Computed values

Task: estimate the RPBE on r2SCAN geometries result for beryllium diffusing by the vacancy mechanism in titanium nitride TiN (space group Fm3̄m) (on the N sublattice, in a pair with one N vacancy) (remark: the same calculation in r2SCAN missed its lab check).
Answer: extrinsic diffusion activation energy (fixed vacancy concentration) 1.98 eV

Task: estimate the r2SCAN+rVV10 result for the band of the wag of CH2 bonded to C and three Mo (one mode per cell) at the reacting site after the step ZnEt2 → ZnEt* + Et* on uncovered (110) face of molybdenum (cell covering 1.1 square nanometres) (remark: the product may have lower forms).
Answer: participation of the named motion in the band 73 %

Q: What does DD-r2SCAN give for a carbon dopant on an oxygen site (CO) in hafnium oxide HfO₂ (space group Pca2₁) (4-fold Hf-coordinated O site, mean distance 2.18 Å, total magnetic moment 0 μB for q = +2 and 1 μB for q = +1, metastable configuration for q = +2)?
A: The mass-weighted lattice relaxation ΔQ between the +2 and +1 charge states is 3.47 amu^½ Å and the max. atomic displacement, +2/+1 is 0.28 angstrom.

Task: estimate the binary-encounter-Bethe (BEB) theory on G0W0 levels//ωB97X-D3(BJ) result for gaseous Ir(iPr-amd)(C2H4) (name: (N,N'-diisopropylacetamidinato)(ethylene)iridium) (remark: not checked against measurements).
Answer: total EI cross section (50 eV) 42.0 Å², total EI cross section (70 eV) 43.7 Å², total EI cross section (100 eV) 42.0 Å², total EI cross section (200 eV) 33.0 Å², total EI cross section (500 eV) 19.2 Å² and total EI cross section (1000 eV) 11.6 Å²

Task: estimate the r²SCAN result for an In atom (bonded to 5 O; 2.86 Å from the defect) at interstitial H (charge -1; as a hydroxyl; nearest metals Zn at 2.4 Å, In at 2.5 Å, Zn at 2.7 Å, In at 2.9 Å and In at 3.0 Å) in amorphous In-Ga-Zn oxide (In:Ga:Zn = 2:1:2) (remark: such values missed their lab check, which had only other elements; a learned potential made the glass; it may ionize in a larger cell; metals trap two of the electrons, and in HSE06 such forms are almost never as stable as charge +1).
Answer: ¹¹⁵In quadrupolar coupling constant C_Q 130 MHz and η (EFG) 0.59

Q: What does PBE0-D3(BJ) on r2SCAN+rVV10 geometries give for the reaction Se-Se + H2O → Se-OH + H-Se of one molecule with one Se-Se bond in As₂Se₃ (amorphous) (search over bonds of this kind, lowest result) (remark: the same calculation in r2SCAN+rVV10 missed its lab check on reaction energies; a learned potential made the glass)?
A: The reaction energy ΔE referenced to the isolated molecule and the bare glass, negative if favorable is 0.94 eV.

Q: What does DD-PBE0 on HSE06 geometries give for Hf on Si's site next to interstitial O in alpha-quartz SiO2 (space group P3221) (charge +2, spin 1, about C1 symmetry, nucleus: O with 1 Si at 1.62 Å and 1 Hf at 1.93 Å, 2.57 Å from the atom with the most spin)?
A: The a_iso(¹⁷O) is -4.48 MHz, the ¹⁷O dipolar hyperfine coupling T (A∥ = a_iso + 2T) is -2.08 MHz, the electric quadrupole interaction constant eQV_zz/h of O-17 is -3.47 MHz and the spin density integrated over the atom's Voronoi cell is 0.019 electrons.

Task: estimate the PBEsol on r2SCAN geometries result for Bi on W's site in amorphous W39Si23N38 (mean over sites) (remark: not checked against measurements; a learned potential made the glass).
Answer: E_sub with μ_Bi and μ_W set to the bulk elements 2.50 eV

Q: What does r²SCAN give for AlAs (F-43m) with Cd on 3.12% of the Al sites (6.8×10²⁰ cm⁻³) (periodic array of neutral dopants, at the undoped r2SCAN lattice, no spin-orbit coupling) (remark: not checked against measurements)?
A: The free-hole count per dopant is 1.

Q: What does LAK on r2SCAN geometries give for crystalline InAlP₂ (P-4m2) with 6.8×10²⁰ cm⁻³ of Cd impurities at 6.25% Al-site occupancy (chemically ordered alloy, periodic neutral impurities, r2SCAN lattice of the undoped host, spin-orbit coupling neglected) (remark: not checked against measurements)?
A: The impurity scattering potential for holes (rms matrix element times cell volume) at q = 0.55 Å⁻¹ and 0.19 eV from the valence band edge is 70 eV Å³.

Q: What does optB88-vdW//rev-vdW-DF2 give for the reaction Si2H6* → SiH3SiH2* + H* on Co/Si-terminated CoSi(100) precovered with 8.5 Cl per nm² (1.17 nm² cell) (remark: the same calculation in rev-vdW-DF2 missed its lab check on clean surfaces' barriers; the surface itself rearranges; the layer rearranges into a higher form than its reference, and a lower one may exist)?
A: The E_TS − E(separately adsorbed products) is 0.32 eV.

Q: What does G0W0@ωB97X-D3(BJ)//ωB97X-D3(BJ) give for gaseous CuCp(SMe2) (name: (cyclopentadienyl)(dimethyl sulfide)copper) (remark: not checked against measurements)?
A: The binding energy of occupied level 19, counted from the highest, with levels of like energy grouped is 25.8 eV and the binding energy of occupied level 20, counted from the highest, with levels of like energy grouped is 25.9 eV.